Al2VNbSi2 in C2 / r2SCAN / theoretical band gap: 0.00 eV